film of cubic SrTiO3 (100) on monoclinic Ba2TiO4 (001), lattice match 2 by r²SCAN+rVV10 → work of separation 1.17 J/m2, shortest film–substrate distance 1.91 Å, interface dipole barrier 1.71 eV
Ti6AgIn (Amm2) by r²SCAN → net spin moment 0.00 Bohr magnetons per atom
cubic NaCl (110)/orthorhombic perovskite YScO3 (100) heterojunction by r²SCAN+rVV10 with HSE06 band edges → valence band offset of the film with respect to the substrate -1.44 eV, conduction band offset of the film with respect to the substrate -1.05 eV
film of trigonal Ta2C (10-10) on cubic BAs (110) by r²SCAN+rVV10 → shortest film–substrate distance 2.14 Å, interface dipole barrier -0.368 eV